Computed values

When the BCl$_{3}$ adsorbate on Ni(111) is calculated with detailed balance with unit sticking on rev-vdW-DF2 (remark: this method missed its lab check on binding energies), the log10 of the rate constant for desorption in s⁻¹ at 200 °C is 4.5, the log10 of the rate constant for desorption in s⁻¹ at 300 °C is 6.5 and the log10 of the rate constant for desorption in s⁻¹ at 400 °C is 7.8.
When SiCl3CH2CHCH2 adsorbed on Si-terminated IrSi(011) (axes b < a < c) is calculated with detailed balance with unit sticking on optB88-vdW//rev-vdW-DF2 (remark: the same calculation in rev-vdW-DF2 missed its lab check on binding energies), the log10 of the rate constant for desorption in s⁻¹ at 200 °C is 6.0, the log10 of the rate constant for desorption in s⁻¹ at 300 °C is 8.3 and the log10 of the rate constant for desorption in s⁻¹ at 400 °C is 9.9.